CuNi (No. 59) / RPBE / magnetic moment per atom: 0.19 μ_B/atom